Computed values

| crystal | symmetry | theory | result |
|---|---|---|---|
| orthorhombic La$_2$Zn$_2$Al$_4$SiGe | Amm2 | DFT-PBEsol | volume 19.2 Å³ per atom |
| rhombohedral Al$_4$BP$_5$ | R3m | DFT-r2SCAN | lowest optical phonon at the zone centre (negative if imaginary) 78.19 cm⁻¹ |